Calculated properties

formula; space group; case; functional; remark; result
monoclinic gallium sesquioxide; -; diffusion of interstitial fluorine, path: the lowest for long-range travel along one line, charge -1; HSE; not checked against measurements; "diffusion barrier 0.53 eV; activation volume for migration (positive when the barrier increases with pressure) -2.1 Å^3; dE_m/dε for in-plane biaxial strain, (001) plane (ε > 0 in tension) 30 meV/%; strain sensitivity of the diffusion (migration) barrier, ∂E_m/∂ε, uniaxial stress along [100], tension positive 66 meV/%"
cubic RuAl (ruthenium monoaluminide); Pm-3m; vacancy-mediated gold diffusion, on Ru's site, paired with a vacancy of Ru; optB86b-vdW on r2SCAN geometries; "not checked against measurements; an upper bound; activation energies built on it missed their lab check"; "migration barrier in all three dimensions 2.36 eV; highest transition-state energy among the impurity hops, referenced to the ground-state impurity–vacancy complex 1.92 eV"
diffusion of the interstitial O in bulk C11b WSi2; -; -; r²SCAN; not checked against measurements; migration barrier E_m 0.95 eV
RhSi; P213; Rh vacancy; RPBE; the same calculation in r2SCAN missed its lab check on diffusion in compounds; "diffusion barrier 2.55 eV; E_a of diffusion including the defect formation energy, stoichiometric compound at 300 °C 3.57 eV"
diffusion of the Si self-interstitial along the (101) twin boundary in MnP-type NiSi; -; -; RPBE; "not checked against measurements; a path might leave an antisite behind"; diffusion barrier along [010] 1.44 eV
fcc nickel; -; copper–vacancy pair moving on the nickel sublattice, path: the lowest for long-range travel; GGA-PBEsol; -; diffusion barrier 1.22 eV
atomic Ru adsorbed on the Si-terminated (210) facet of RuSi (structure type CsCl); -; ideal cut, lowest-energy termination; r²SCAN; "this method missed its lab check on pure metals' adatoms; uses lower magnetic states in which it wasn't relaxed; this ideal face wouldn't be stable in equilibrium"; "diffusion barrier E_m along [001] 1.28 eV; E_a of diffusion ∥ [001], formation energy included, stoichiometric crystal at 300 °C 2.39 eV"
Ta2AlC; P63/mmc; Cu migration by the vacancy mechanism, on Al's site, paired with a vacancy of Al; RPBE on r2SCAN geometries; "not checked against measurements; activation energies built on it missed their lab check"; "in-plane migration barrier, (001) plane 0.65 eV; highest transition-state energy among the impurity hops, referenced to the ground-state impurity–vacancy complex 0.56 eV"
wurtzite aluminium nitride; P63mc; scandium–vacancy pair moving on the aluminum sublattice, path: the lowest for long-range travel within one plane, charge -3; HSE; not checked against measurements; diffusion barrier 2.53 eV
cubic Al2Y; Fd-3m; Y_Al-V_Al pair; r²SCAN; this method missed its lab check on diffusion in compounds; "diffusion barrier 1.57 eV; E_a of diffusion including the defect formation energy, stoichiometric compound at 300 °C 4.85 eV"
3C-carborundum; F-43m; oxygen–vacancy pair moving on the carbon sublattice, path: the lowest for long-range travel, charge +2; HSE; not checked against measurements; diffusion barrier 5.08 eV
orthorhombic Rh2Si; Pnma; Si_Rh-V_Rh pair; r²SCAN; this method missed its lab check on diffusion in compounds; "activation energy for migration along [001] 1.26 eV; activation energy for diffusion along c (formation + migration), stoichiometric crystal at 300 °C 5.08 eV; migration barrier along the c axis relative to the lowest metastable state on the path 1.18 eV"
cubic Ni3Si (trinickel silicide); Pm-3m; nickel self-interstitial; r²SCAN; "this method missed its lab check on diffusion in compounds; uses lower magnetic states in which it wasn't relaxed"; "diffusion barrier 0.22 eV; E_a of diffusion including the defect formation energy, stoichiometric compound at 300 °C 3.82 eV"
Zr; P63/mmc; Si migration by the vacancy mechanism, on Zr's site, paired with a vacancy of Zr; PBEsol on r2SCAN geometries; not checked against measurements; "in-plane migration barrier, (001) plane 1.33 eV; upper bound on the 3D migration barrier 1.42 eV; highest transition-state energy among the impurity hops, referenced to the ground-state impurity–vacancy complex 1.33 eV; E_b(solute–vacancy), with E_b > 0 for attraction 0.15 eV"
cubic Al3Sc (scandium trialuminide); Pm-3m; vacancy-mediated lanthanum diffusion, on Al's site, paired with a vacancy of Al; optB86b-vdW on r2SCAN geometries; "not checked against measurements; activation energies built on it missed their lab check"; "migration barrier in all three dimensions 2.14 eV; highest transition-state energy among the impurity hops, referenced to the ground-state impurity–vacancy complex 2.16 eV"
β-trisilicon tetranitride; -; diffusion of interstitial platinum, path: the lowest for long-range travel along one line, charge 0; GGA-PBEsol; not checked against measurements; "diffusion barrier 0.48 eV; activation volume for migration (positive when the barrier increases with pressure) -0.4 Å^3; dE_m/dε for in-plane biaxial strain, (001) plane (ε > 0 in tension) -17 meV/%; lower limit over orientations of the slope of hopping barrier versus tensile strain, uniaxial loading along [100] -106 meV/%; maximum strain derivative of the migration barrier over orientations, uniaxial stress along [100] (tensile strain positive) 69 meV/%"